First-principles data

Calculations on orthorhombic EuB4O7 (Pmn2_1, No. 31) with r2SCAN+U yield a Curie point of 0.88 K and an exchange stiffness of 0.01 pJ/m.
With r2SCAN+U+rVV10, we obtain for rhombohedral MnTiF6·6H2O (R-3, No. 148) a Curie point of 0.41 K, a mean-field ordering temperature of 0.57 K, a Curie–Weiss temperature of 0.57 K, an energy span of the magnon dispersion of 0.12 meV, a spin-wave exchange stiffness D of 0.40 meV Å² and an exchange stiffness of 0.00 pJ/m.
Calculations on orthorhombic RhNi4La (Cmmm, No. 65) with r2SCAN yield a Curie point of 318 K, a mean-field ordering temperature of 435 K, a Curie–Weiss temperature of 433 K and an energy span of the magnon dispersion of 708 meV.
With r2SCAN, we obtain for trigonal Tc2BaCs3O8 (P-3m1, No. 164) a Curie point of 29 K, a mean-field ordering temperature of 37 K, a Curie–Weiss temperature of 37 K and an energy span of the magnon dispersion of 29 meV.